First-principles data

Formula & Symmetry & Case & Method & Remark & Strain-induced change in total energy [meV atom⁻¹] \\
\hline
Mn6IrPt & P-6m2 & ε_biax = +1.5% in the (0001) plane, all other strains zero & DFT (r2SCAN) & doubtful: it includes the strain energy of another functional's geometry & 24.73 \\